## gaseous AsCl2(OEt), name: dichloro(ethoxy)arsine
ωB97X-D3(BJ) results
As partial atomic charge (Hirshfeld): 0.41 e
Hirshfeld charge on each Cl atom: -0.15 e
ethoxide ligand charge (Hirshfeld): -0.12 e

## gaseous AsCl2(NEt2)⁻, doublet, anion of: dichloro(diethylamino)arsine
ωB97X-D3(BJ) results
As partial atomic charge (Hirshfeld): 0.18 e
Hirshfeld charge on each Cl atom: -0.46 e
Hirshfeld partial charge on the diethylamino group: -0.25 e
net Hirshfeld spin population at the As site: 0.75
Hirshfeld spin population per Cl atom: 0.05
Hirshfeld spin population of the diethylamido group: 0.16

## gaseous AsOCl2⁺, singlet, cation of: dichlorooxoarsenic
ωB97X-D3(BJ) results
As partial atomic charge (Hirshfeld): 0.77 e
O partial atomic charge (Hirshfeld): -0.19 e
Hirshfeld charge on each Cl atom: 0.21 e

## gaseous AsCl2(OtBu), name: (tert-butoxy)dichloroarsine
ωB97X-D3(BJ) results
As partial atomic charge (Hirshfeld): 0.41 e
Hirshfeld charge on each Cl atom: -0.15 e
net Hirshfeld charge on the OtBu ligand: -0.11 e

## gaseous AsOBr⁻, doublet, anion of: bromooxoarsenic
ωB97X-D3(BJ) results
As partial atomic charge (Hirshfeld): -0.06 e
O partial atomic charge (Hirshfeld): -0.50 e
Br partial atomic charge (Hirshfeld): -0.44 e
net Hirshfeld spin population at the As site: 0.70
net Hirshfeld spin population at the O site: 0.26
net Hirshfeld spin population at the Br site: 0.05

## gaseous AsPhCl2⁻, doublet, anion of: dichloro(phenyl)arsine
ωB97X-D3(BJ) results
As partial atomic charge (Hirshfeld): 0.14 e
Hirshfeld charge on the phenyl ligand: -0.28 e
Hirshfeld charge on each Cl atom: -0.43 e
net Hirshfeld spin population at the As site: 0.78
Hirshfeld spin population on the phenyl ligand: 0.11
Hirshfeld spin population per Cl atom: 0.05

## gaseous AsS⁻, triplet, anion of: arsenic monosulfide
ωB97X-D3(BJ) results
As partial atomic charge (Hirshfeld): -0.44 e
S partial atomic charge (Hirshfeld): -0.56 e
net Hirshfeld spin population at the As site: 1.46
net Hirshfeld spin population at the S site: 0.54

## gaseous AsI3⁺, doublet, cation of: arsenic triiodide
ωB97X-D3(BJ) results
As partial atomic charge (Hirshfeld): 0.30 e
Hirshfeld charge on each I atom: 0.23 e
net Hirshfeld spin population at the As site: 0.38
Hirshfeld spin population per I atom: 0.20

## gaseous AsBr2⁺, singlet, cation of: arsenic dibromide
ωB97X-D3(BJ) results
As partial atomic charge (Hirshfeld): 0.61 e
Hirshfeld charge on each Br atom: 0.19 e

## gaseous As(O)H2⁻, singlet, anion of: dihydridooxoarsenic
ωB97X-D3(BJ) results
As partial atomic charge (Hirshfeld): -0.13 e
O partial atomic charge (Hirshfeld): -0.63 e
Hirshfeld charge on each H atom: -0.12 e

## gaseous AsH2(NHtBu)⁺, doublet, cation of: (tert-butylamino)arsine
ωB97X-D3(BJ) results
remark: the ion is at best metastable
As partial atomic charge (Hirshfeld): 0.42 e
Hirshfeld partial charge of each terminal H ligand at the As center: 0.05 e
Hirshfeld charge on the tert-butylamido ligand: 0.48 e
net Hirshfeld spin population at the As site: 0.26
Hirshfeld spin population of each monatomic H ligand on the central As: 0.03
Hirshfeld spin population on the tert-butylamido ligand: 0.66

## gaseous AsClBr, name: bromochloroarsenic
ωB97X-D3(BJ) results
As partial atomic charge (Hirshfeld): 0.23 e
Cl partial atomic charge (Hirshfeld): -0.13 e
Br partial atomic charge (Hirshfeld): -0.10 e
net Hirshfeld spin population at the As site: 0.79
net Hirshfeld spin population at the Cl site: 0.10
net Hirshfeld spin population at the Br site: 0.11

## gaseous AsH2(vinyl), name: vinylarsine
ωB97X-D3(BJ) results
As partial atomic charge (Hirshfeld): 0.11 e
Hirshfeld partial charge of each terminal H ligand at the As center: -0.02 e
Hirshfeld charge on the vinyl group: -0.08 e

## gaseous AsHBr2⁺, doublet, cation of: dibromoarsine
ωB97X-D3(BJ) results
As partial atomic charge (Hirshfeld): 0.50 e
H partial atomic charge (Hirshfeld): 0.10 e
Hirshfeld charge on each Br atom: 0.20 e
net Hirshfeld spin population at the As site: 0.52
net Hirshfeld spin population at the H site: 0.08
Hirshfeld spin population per Br atom: 0.20

## gaseous AsFBr2⁺, doublet, cation of: dibromofluoroarsine
ωB97X-D3(BJ) results
As partial atomic charge (Hirshfeld): 0.62 e
F partial atomic charge (Hirshfeld): -0.08 e
Hirshfeld charge on each Br atom: 0.23 e
net Hirshfeld spin population at the As site: 0.44
net Hirshfeld spin population at the F site: 0.08
Hirshfeld spin population per Br atom: 0.24

## gaseous AsMe2(SMe)⁺, doublet, cation of: (methanethiolato)dimethylarsine
ωB97X-D3(BJ) results
As partial atomic charge (Hirshfeld): 0.43 e
Hirshfeld charge per methyl ligand: 0.14 e
Hirshfeld charge on the methanethiolato ligand: 0.29 e
net Hirshfeld spin population at the As site: 0.51
Hirshfeld spin population per CH3 ligand: 0.1
Hirshfeld spin population on the methanethiolato ligand: 0.32